Task: estimate the r2SCAN meta-GGA result for tetragonal NbAs [I41md] (at 300 K).
Answer: median free path of the heat carriers 66 nm, median group velocity of heat-carrying phonons 2.9 km/s and κ-weighted median phonon relaxation time 25 ps

Task: estimate the r²SCAN+rVV10 result for monoclinic PdSe2 [P21/c] (at 300 K).
Answer: median free path of the heat carriers 56 nm, median group velocity of heat-carrying phonons 2.3 km/s and κ-weighted median phonon relaxation time 23 ps

Q: What does r2SCAN meta-GGA give for rhombohedral Sr6YSc(BO3)6 [R-3] (at 300 K)?
A: The median free path of the heat carriers is 13 nm, the median group velocity of heat-carrying phonons is 2.9 km/s and the κ-weighted median phonon relaxation time is 3.9 ps.

Task: estimate the r²SCAN+rVV10 result for rhombohedral RhGeTe3 [R-3] (at 600 K).
Answer: median free path of the heat carriers 89 nm, median group velocity of heat-carrying phonons 2.2 km/s and κ-weighted median phonon relaxation time 39 ps